Calculated properties

compound; symmetry; functional; V/N [Å^3/atom]
Tl₄Ni₃PdO₁₄; R3̄m; r²SCAN+U; 11
Sc₂Au₃Sb₃; Imm2; r²SCAN; 25
Mg₃AlB₆O; R3m; r²SCAN; 9
PaB₁₂; Fm3̄m; r²SCAN; 8
Y₂PaRu₂; Fdd2; r²SCAN; 23
LaNiRuP₂; I4̄m2; r²SCAN; 17
CsSbO₃; Fd3̄m; r²SCAN; 16
titanium pyrophosphate; P2₁/c; r²SCAN+rVV10; 12